r2SCAN meta-GGA run on orthorhombic K2 O3 Pb1 [Cmc21, no. 36] finished: largest component of the Pockels tensor = 3.31 pm/V, largest product of the cubed refractive index and the Pockels coefficient = 22.4 pm/V, maximum n³r/ε with ε along the applied field = 2.79 pm/V